Simulation summary

1. TaTiCN in Pmm2: r2SCAN volume 11 Å³ per atom
2. Ca2AlBiO6 in I4/m: r2SCAN volume 12 Å³ per atom
3. LiZrPtIn in F4̄3m: rSCAN volume 17 Å³ per atom
4. FeCuN in P4/nmm: SevenNet-l3i5 (machine-learned potential) volume 10 Å³ per atom